r2SCAN gives monoclinic CaScO(AsO4) in C2/c an effective electron mass at 12° to the c direction of 0.61 m_0 and an effective electron mass m*e (⊥ to that direction) of 0.50 m_0.
r2SCAN gives orthorhombic lithium thorium phosphide Li5ThP3 in Cmcm an electron effective mass along the a axis of 0.29 m_0, an electron m* (∥ c) of 0.30 m_0 and an electron effective mass me* along the b direction of 2.4 m_0.
r2SCAN predicts that tetragonal praseodymium promethium vanadium oxide PrPmV2O8 in I-4m2 has an in-plane electron effective mass m*ab of 1.3 m_0 and an electron m* (∥ c) of 0.96 m_0.
r2SCAN+rVV10 predicts that RbPdHBr6 in P-1 has an effective electron mass at 8° to the c direction of 0.34 m_0, an effective mass of conduction electrons along a direction inclined 17° to the reciprocal lattice vector a* of 1.5 m_0 and an electron effective mass along an axis tilted 16 degrees from [1−10] of 4.3 m_0.
r2SCAN+U gives orthorhombic magnesium cobalt manganese oxide Mg14CoMnO16 in Pmmm an electron m* (∥ c) of 46 m_0.
r2SCAN gives hexagonal copper hydride CuH in P6_3mc an in-plane electron effective mass m*ab of 2.8 m_0 and an electron m* (∥ c) of 0.15 m_0.
r2SCAN+rVV10 predicts that rhombohedral sodium calcium lead bromide Na2CaPbBr6 in R3 has an in-plane electron effective mass m*ab of 1.1 m_0 and an electron m* (∥ c) of 3.6 m_0.
r2SCAN gives rhombohedral CsEu(SeO4)2 in R-3 an in-plane electron effective mass m*ab of 45 m_0.
r2SCAN predicts that monoclinic sodium aluminum molybdenum oxide NaAlMo2O8 in C2/c has an electron effective mass along the a axis of 2.8 m_0 and an electron effective mass me* along the b direction of 3.0 m_0.
r2SCAN+rVV10 predicts that monoclinic zinc scandium indium telluride ZnScInTe3 in P2_1/m has an electron effective mass along an axis tilted 6 degrees from [10−1] of 0.42 m_0, an electron effective mass me* along the b direction of 0.46 m_0 and an electron effective mass along an axis tilted 21 degrees from [101] of 1.4 m_0.
r2SCAN+U predicts that rhombohedral radium manganese fluoride RaMnF6 in R-3m has an in-plane electron effective mass m*ab of 3.4 m_0 and an electron m* (∥ c) of 4.2 m_0.
r2SCAN+rVV10 gives rhombohedral cesium potassium sodium bromide Cs4K3NaBr8 in R-3m an in-plane electron effective mass m*ab of 0.39 m_0 and an electron m* (∥ c) of 0.40 m_0.